First-principles data

formation of the NiI⁺/H⁻ ion pair in electron collisions with free NiHI molecules / r2SCAN-D4//ωB97X-D3(BJ) (remark: not checked against measurements; an electronic state is unsure; a ground state's spin is unsure) / 0 K thermochemical limit for the reaction: 10.01 eV
monoclinic O2Zr (space group P21/c), iron substitutional on zirconium (FeZr), lowest formation energy configuration for each q / r²SCAN (remark: the spin is unsure; not checked against measurements) / defect relaxation volume for q = 0: -2.8 Å³
polar orthorhombic (Pca21) HfO2 with Y on 18.8% of the cation sites and compensating vacancies on 4.69% of the O sites, σ = 0, single SQS configuration, Hf26Y6O61 / r²SCAN (remark: the polar phase is strongly distorted) / mean static dielectric constant at fixed strain: 24.5 / long-axis (a) static dielectric constant, strain-clamped: 21.1 / static dielectric constant along b at fixed strain: 24.1 / κ along the polar axis c (static, fixed strain): 28.4
β-Si3N4(0001) surface with 6.0 NH2 and 6.0 NH groups per nm², Hf atom (in C4H14HfN3; bonded to 3 N, and to 2 N of the surface) of the adsorbed product of the step N-Hf(NMe2)3* + NH3 → N-Hf(NH2)(NMe2)2* + HNMe2 (earlier: Hf(NMe2)4 binds at N-H and loses NMe2 as HNMe2), at a coverage of 0.67/nm² / HSE06 ΔSCF on r2SCAN+rVV10 geometries (remark: its lab check passed, but had no case like this; its calibration, in a metal, may not carry over; the product may have lower forms; less sure for a transition metal in a compound) / Hf 4f7/2 binding energy (referenced to the vacuum level of the adsorbate-free surface, calibrated to one measured line): 19.05 eV
breaking of the Ge-H bond by aqueous OH⁻ in germanium modeled as the cluster GeH(GeH3)F-H, associative pathway, 3 additional explicit waters, etchant concentration 1 mol/L / ωB97M-V/SMD//B3LYP-D4 (remark: this method missed its lab check; no saddle was found, so a constrained structure stands in for it) / ΔG‡(TS2) with respect to the separated reactants for Ge–H bond scission at 25 °C: 94.6 kJ mol⁻¹
CH3CH2CH2 on Mo(321) / r2SCAN+rVV10//rev-vdW-DF2 (remark: the same calculation in rev-vdW-DF2 missed its lab check) / formation energy referenced to gas-phase CH4 and H2: 0.71 eV
an isolated pair of neutral Ne and Kr atoms, lowest electronic state found, head-on collision, by centre-of-mass energy / scalar-relativistic ωB97M-V (remark: the same calculation in r2SCAN missed its lab check on noble gases' repulsion below 80 eV) / r_min at 1 eV: 2.204 Å / r_min at 3 eV: 1.911 Å / r_min at 10 eV: 1.567 Å / r_min at 30 eV: 1.218 Å / r_min at 100 eV: 0.898 Å / r_min at 300 eV: 0.676 Å
methylated amorphous SiO2 (a model of SiOCH), with 2.8 Si-CH3 and 1.4 OH per nm², reaction [C4H10O3P]* + Ru(tmm)(CO)3 → [C4H10O3P]Ru(tmm)(CO)2* + CO (Ru(tmm)(CO)3 = tricarbonyl(trimethylenemethane)ruthenium) at a full inhibitor layer of butylphosphonic acid (bound by BuPO3H2 + OH* → PC4H10O3* + H2O; 0.7 per nm²), 1.45 nm² cell / optB88-vdW//r2SCAN+rVV10 (remark: not checked against measurements; an unconfirmed saddle; one patch of a glass that a learned potential made; the slab may have a lower form) / ΔE‡ relative to the separated reactants: 1.10 eV / ΔE‡ (from the adsorbed state): 1.88 eV